compound; space group; functional; result
C12H16I3KMnO15; P1; r2SCAN+U+rVV10; "electron mass (at 20° from [101]) 5.9 m_e; electron mass (at 15° from [10−1]) 24 m_e"
rhombohedral SSc₄; R-3m, #166; r²SCAN; "field gradient Vzz (S) 1.36 ×10²¹ V/m²; field gradient's asymmetry (S) 0.00; quadrupole coupling size (S) 2.29 MHz; highest NQR line (S) 1.14 MHz"
LiInAl2Cl8; P-3m1; HSE; calculated band gap 5.34 eV
triclinic C₂H₁₀N₁₂O; P-1, #2; r2SCAN+rVV10 shifted to the HSE06 gap; "onset of direct absorption at 1 per μm 4.93 eV; calculated onset above band gap 0.30 eV; onset of direct absorption at 10 per μm 4.98 eV; direct absorption at 589 nm 0.00 per μm; efficiency of an ideal solar cell 0.5 μm thick by direct absorption 0.0 %"